Simulation summary

Q: What does rev-vdW-DF2 give for adsorbed CuI on the aluminum-terminated (001) surface of θ-phase CuAl$_{2}$ already carrying 6.2 C$_{2}$H$_{5}$ per square nanometer (lateral cell area: 1.46 nm²) (remark: the surface itself rearranges; the layer rearranges into a higher form than its reference, and a lower one may exist; the layer has a lower arrangement that the search missed)?
A: The shortest bond from adsorbate Cu to surface Cu is 2.36 Å, the shortest Cu-Al distance (adsorbate Cu, surface Al) is 2.58 Å and the intra-adsorbate Cu–I bond length is 2.45 Å.